First-principles data

formula, system, theory, result
intermediate in the aqueous oxidation of the Si-H bond of SiH2(SiH3)-H (a cluster model of silicon) by H2O2 with HF, "3 further explicit waters, etchant at 1 mol/L, its parts already together, multistep oxidation; at this point: adduct", ωB97M-V/SMD//B3LYP-D4, WBI(Si–H_leaving) 0.72; net atomic charge of the silicon centre from intrinsic atomic orbitals 0.58 e; IAO-derived partial atomic charge on the H being displaced -0.29 e; Wiberg bond order (WBO) of the new silicon–fluorine bond 0.28
the second transition state in the aqueous cleavage of the Si-H bond of Si(SiH3)(OH)2-H (a cluster model of silicon) by water (helped by NH3), "3 further explicit waters, etchant at 1 mol/L, associative path; at this point: Si-H breaks and H transfer", ωB97M-V/SMD//B3LYP-D4, WBI(Si–H_leaving) 0.23; net atomic charge of the silicon centre from intrinsic atomic orbitals 1.44 e; IAO-derived partial atomic charge on the H being displaced -0.35 e
second transition state in the aqueous cleavage of the Si-H bond of SiH2(NH2)-H (a cluster model of hydrogen-rich nitride or polysilazane) by F⁻, "3 further explicit waters, etchant at 1 mol/L, associative path; at this point: H transfer", ωB97M-V/SMD//B3LYP-D4, WBI(Si–H_leaving) 0.89; net atomic charge of the silicon centre from intrinsic atomic orbitals 1.00 e; IAO-derived partial atomic charge on the H being displaced -0.22 e
third transition state in the aqueous oxidation of the Si-H bond of Si(SiH3)(SnH3)(OH)-H (a cluster model of SiGeSn) by peracetic acid, "3 further explicit waters, etchant at 1 mol/L, multistep oxidation; at this point: H-O forms, Si-H breaks, O-O breaks and 3 H transfers", ωB97M-V/SMD//B3LYP-D4, WBI(Si–H_leaving) 0.58; net atomic charge of the silicon centre from intrinsic atomic orbitals 0.74 e; IAO-derived partial atomic charge on the H being displaced -0.15 e